We ran r²SCAN+rVV10 on SrS2O6 in R3, #146 and found that its VB1–VB2 splitting is 0.33 eV. We ran r2SCAN on Zr2FeNiSb2 in R3m and found that its VB1–VB2 splitting is 0.41 eV. We ran r²SCAN+rVV10 on C16H11NO2 in P-1, #2 and found that its VB1–VB2 splitting is 0.05 eV. When Er3CuGeS7 in P63 is calculated with r2SCAN, the VB1–VB2 splitting is 0.00 eV. We ran r2SCAN on AgMgAlF6 in P-31c and found that its VB1–VB2 splitting is 0.00 eV. We ran r²SCAN+rVV10 on Cs2GaAlSe4 in C2, #5 and found that its VB1–VB2 splitting is 0.25 eV. We ran r²SCAN+rVV10 on Ca4SbNSe in Cmcm, #63 and found that its VB1–VB2 splitting is 0.01 eV. We ran r²SCAN+rVV10 on (NH4)4(CO3)(HCO3)2·H2O in Fmm2, #42 and found that its VB1–VB2 splitting is 0.19 eV.